Computed values

transition-state theory on optB88-vdW//r2SCAN+rVV10 predicts that dicarbonyl(cyclopentadienyl)(ethyl)ruthenium adsorbed on a full inhibitor layer of aniline (bound by aniline → C6H6N* + ½ H2; 4.5 per nm²) on TiN(100) (clean surface) (surface cell area 1.78 nm², p = 10 Pa) (remark: not checked against measurements; with estimated vibrations) has a log10(equilibrium coverage) of the molecularly adsorbed species at 250 °C, as a fraction of sites and with reactions neglected of -9.0.
transition-state theory on ωB97M-V//r2SCAN+rVV10 gives HfCl4 adsorbed on amorphous HfO2 with 6.7 × 10¹⁴ F atoms/cm² (surface cell area 1.19 nm², p = 10 Pa) (remark: not checked against measurements; includes a rearrangement of the surface; one patch of a glass that a learned potential made; the slab has a lower form) a log10(equilibrium coverage) of the molecularly adsorbed species at 250 °C, as a fraction of sites and with reactions neglected of 0.0.
transition-state theory on HSE06-D3(BJ)//r2SCAN+rVV10 predicts that H2 adsorbed on AlN(0001), with NH2 on three in four of the top Al atoms and NH3 on the rest, carrying the product of N-H* + Mo(NMe2)4 → N-Mo(NMe2)3* + HNMe2 (surface cell area 1.00 nm², p = 10 Pa) (remark: not checked against measurements; the polar slab has an unscreened field; the precursor's own reaction is doubtful; the reference surface relaxed to a lower form) has a log10(equilibrium coverage) of the molecularly adsorbed species at 250 °C, as a fraction of sites and with reactions neglected of -7.1.
transition-state theory on HSE06-D3(BJ)//r2SCAN+rVV10 predicts that the reaction [C2H5S2]* + Ru(tmm)(CO)3 → [C2H5S2]Ru(tmm)(CO)2* + CO (Ru(tmm)(CO)3 = tricarbonyl(trimethylenemethane)ruthenium) at a full inhibitor layer of 1,2-ethanedithiol (bound by ethanedithiol + NH2* → C2H5S2* + NH3; 3.4 per nm²) on amorphous Si3N4 with 4.3 NH2 and 4.3 NH per 100 Å² of surface (surface cell area 1.16 nm², p = 10 Pa) (remark: not checked against measurements; an unconfirmed saddle; its edge-sharing tetrahedra may be unusually reactive; one patch of a glass that a learned potential made; the reference layer relaxed to a lower form; the slab has a lower form; with estimated vibrations) has a log10 of the reverse rate constant in s⁻¹ at 250 °C of 2.2 and a log10 of the reaction probability per surface collision at 250 °C of -15.8.
transition-state theory on r2SCAN+rVV10 gives the reaction C2F3O2* + H2 → CF3COOH + H* at a full inhibitor layer of CF3COOH (bound by CF3COOH + OH* → C2O2F3* + H2O; 3.4 per nm²) on amorphous SiO2 with 4.1 OH/nm² (surface cell area 1.45 nm², p = 10 Pa) (remark: this method missed its lab check on layers' densities and losses; one patch of a glass that a learned potential made; the slab has a lower form) a log10 of the first-order rate constant for desorption of the gaseous product in s⁻¹ at 250 °C of 12.8 and a log10 of the reaction probability per surface collision at 250 °C of -21.0.
r2SCAN+rVV10 gives the reaction [C7H18NSi]* + Ru(EtCp)2 → EtCp* + [C7H18NSi]Ru(EtCp)* (Ru(EtCp)2 = bis(ethylcyclopentadienyl)ruthenium) at a full inhibitor layer of (diethylamino)trimethylsilane (bound by SiMe3(NEt2) → SiC7H18N* + ½ H2; 1.9 per nm²) on pristine Ru(0001) (1.57 nm² periodic slab model) (remark: not checked against measurements; from a constrained structure, not a true saddle) a transition-state energy relative to the separated reactants of 4.38 eV and an activation barrier relative to the adsorbed state of 5.04 eV.
r2SCAN+rVV10 predicts that the reaction HfCp(NMe2)3 → Hf(C5H5)(NMe2)2* + NMe2* (HfCp(NMe2)3 = (cyclopentadienyl)tris(dimethylamido)hafnium) at a full inhibitor layer of thiophene (bound by thiophene → C4H3S* + ½ H2; 4.7 per nm²), less one molecule per cell, on bare Cu(111) (1.48 nm² cell) (remark: a surface atom is drawn up, over an unknown barrier; an unconfirmed saddle; the inhibitors move aside, over an unknown barrier) has a length of the reacting Hf–N bond in the transition-state structure of 3.16 Å, a length of the reacting Hf–Cu bond in the transition-state structure of 2.94 Å and a length of the reacting N–Cu bond in the transition-state structure of 2.76 Å.
transition-state theory on rev-vdW-DF2//r2SCAN+rVV10 gives the reaction Hf(NMe2)4 → C8H23HfN4* + H* (by C-H scission; Hf(NMe2)4 = tetrakis(dimethylamido)hafnium) at a full inhibitor layer of butyltrihydroxysilane (bound by Si(nBu)(OH)3 → SiC4H11O3* + ½ H2; 5.4 per nm²), less one molecule per cell, on pristine W(110) (surface cell area 1.48 nm², p = 10 Pa) (remark: not checked against measurements; from a constrained structure, not a true saddle; the reference layer relaxed to a lower form; with estimated vibrations) a log10(k/s⁻¹) from the adsorbed state at 250 °C of -41.3.
transition-state theory on r2SCAN+rVV10 gives the reaction C7H15F3NSi* → CH2* + C6H13F3NSi* at a full inhibitor layer of (dimethylamino)dimethyl(3,3,3-trifluoropropyl)silane (bound by SiMe2(C2H4CF3)(NMe2) → SiC7H15NF3* + ½ H2; 2.0 per nm²) on pristine Mo(110) (1.54 nm² periodic slab model) (remark: this method missed its lab check on layers' densities and losses; the reference surface relaxed to a lower form; with estimated vibrations) an Arrhenius Ea,fwd at 250 °C of 0.32 eV, a log10 of the forward-reaction A-factor (in 1/s) at 250 °C of 13.0, a log10 of the first-order rate constant of the forward reaction in s⁻¹ at 250 °C of 10.0 and a log10 of the site-normalized forward reaction rate in s⁻¹ at 250 °C, treating the reaction as irreversible of 10.0.
HSE06-D3(BJ)//r2SCAN+rVV10 gives the reaction MoO2Br* + H2 → MoHO2* + HBr on amorphous Al2O3 with 7.2 OH/nm², functionalized by O-H* + MoO2Br2 → O-MoO2Br* + HBr (1.11 nm² periodic slab model) (remark: not checked against measurements; one patch of a glass that a learned potential made; the slab has a lower form) an activation barrier relative to the adsorbed state of 1.66 eV, a transition-state energy relative to the separated reactants of 1.53 eV, a reaction energy before product desorption, relative to the separated reactants of 0.95 eV, a net reaction energy with reactants and products at infinite separation of 1.35 eV and a gaseous product desorption energy of 0.40 eV.
rev-vdW-DF2//r2SCAN+rVV10 predicts that the reaction Mo(NMe2)3* + H2 → MoH(NMe2)2* + HNMe2 (with further changes of bonds) on hydroxylated monoclinic ZrO2(-111), with 4.5 bridging OH per nm², carrying the product of O-H* + Mo(NMe2)4 → O-Mo(NMe2)3* + HNMe2 (1.33 nm² periodic slab model) (remark: not checked against measurements; a structure isn't fully relaxed; other bonds change too; the precursor's own reaction is doubtful) has a gaseous product desorption energy of 0.47 eV.
r2SCAN+rVV10 gives the reaction [C6H6N]* + MoCl5 → Cl* + [C6H6N]MoCl4 at a full inhibitor layer of aniline (bound by aniline → C6H6N* + H*; 3.6 per nm²) on bare CoSi2(111), ending in a Si-Co-Si trilayer (1.10 nm² cell) (remark: not checked against measurements; an unconfirmed saddle; the adsorbed precursor is ionized, so this holds only at about one per cell) an activation barrier relative to the adsorbed state of 1.61 eV.
transition-state theory on rev-vdW-DF2//r2SCAN+rVV10 predicts that bis(ethylcyclopentadienyl)ruthenium adsorbed on Si0.5Ge0.5(100) with Si–Ge dimers each carrying OH on the Si and H on the Ge, the OH alternating sides along the row (surface cell area 1.22 nm², p = 10 Pa) (remark: not checked against measurements; one random arrangement of the alloy) has a log10(equilibrium coverage) of the molecularly adsorbed species at 250 °C, as a fraction of sites and with reactions neglected of -5.8.
transition-state theory on r2SCAN+rVV10 (no better than guessing on published processes) predicts that the initial uptake of bis(acetylacetonato)dicarbonylruthenium with no inhibitor on bare Mo(110) versus amorphous SiO2 with 4.1 OH per nm² (precursor at 10 Pa) (remark: this method missed its lab check on sticking probabilities; first steps on ideal surfaces, not a film's selectivity; one patch of a glass that a learned potential made; the limits are for a further step that takes 1 s or no time; the slab has a lower form; this approach missed its lab check on selectivity; uptake on Mo(110) may be too high; uptake on SiO2 is rough) has a lower limit of log10 r_uptake(Mo(110)) − log10 r_uptake(SiO2) at 150 °C of 5.9 and a maximum log10 ratio of uptake rates, Mo(110) over SiO2, at 150 °C (upper bound) of 11.0.
optB88-vdW//r2SCAN+rVV10 gives the reaction [C4H9O3P]H* + MoCl5 → [C4H9O3P]MoCl4* + HCl at a full inhibitor layer of butylphosphonic acid (bound by BuPO3H2 → PC4H10O3* + ½ H2; 5.4 per nm²) on pristine Co(0001) (1.47 nm² periodic slab model) (remark: not checked against measurements; from a constrained structure, not a true saddle; the adsorbed precursor is ionized, so this holds only at about one per cell) an activation barrier relative to the adsorbed state of 5.28 eV.
r2SCAN+rVV10 predicts that tetrakis(dimethylamido)molybdenum adsorbed on disordered RuO2/Ru(0001) with 3.8 OH nm⁻², a stand-in for ruthenium's native oxide (1.57 nm² periodic slab model) (remark: includes a change of the surface's moments; includes a rearrangement of the surface; one patch of a glass that a learned potential made) has a change in the surface-normal dipole moment per cell on adsorption, positive if its positive end is on the vacuum side of 1.44 e Å, a ΔWF upon adsorption of -1.65 eV, a zero-point energy (ZPE) contribution to the adsorption energy of 0.16 eV and an entropy of adsorption in the harmonic approximation at 250 °C and 1 bar of -265 J/(mol K).